DFT results

Compound  Symmetry  Functional  Remark  Calculated band gap [eV]
AgSe<sub>6</sub>Br<sub>2</sub>  P-1  HSE  -  0.89
CaHgSn2P4  I-4  r2SCAN+rVV10  -  0.70
Ca2FeSbO6  P21/m  HSE  -  3.67
Ca<sub>2</sub>SiO<sub>4</sub>  P-3m1  HSE  -  5.11
Li3YIn4  I-4m2  r2SCAN+rVV10  -  0.00
RbPSe<sub>3</sub>  P3<sub>1</sub>21  HSE  -  1.92
SmCrB<sub>4</sub>  Pbam  HSE  4f levels left out  0.00
orthorhombic perovskite ErAlO<sub>3</sub>  -  DD-RSH-CAM  4f levels left out  9.22